Computed values

Formula & Symmetry & System & Functional & Result \\
\hline
Li$_3$YAs$_2$ & P$\bar{3}$m1 & - & HSE12 & V/N 17.3 Å3/atom \\
Cd$_2$HgZn$_2$Te$_5$ & I$\bar{4}$m2 & cell parameters taken from Mg$_2$HgZn$_2$Te$_5$ & PET-MAD-S 1.6+D3(BJ) (machine-learned potential) & single-crystal elastic constant C44 22.65 GPa; VRH Poisson's ratio 0.344; polycrystalline longitudinal sound velocity 3.318 km/s; transverse sound velocity v$_t$ of the polycrystalline aggregate 1.616 km/s; Debye temperature from elastic constants 171.6 K \\